With r²SCAN, we obtain for Ti3TaSn2 (space group P-3m1) a stiffness coefficient c11 of 212 GPa, a stiffness coefficient c12 of 102 GPa, a stiffness coefficient c13 of 71.3 GPa, a stiffness coefficient c33 of 236 GPa, a stiffness coefficient c44 of 53.2 GPa and a stiffness coefficient c14 of 15.3 GPa.
Calculations on Sr2ScF7 (space group P2_1/c) with r2SCAN + SOC yield a magnitude of the valence-band spin splitting of 0.00 meV, a spin-splitting coefficient α_VB of 0.00 eV Å, a spin-splitting energy ΔE (CB) of 0.00 meV and a CB spin-splitting coefficient α of 0.00 eV Å.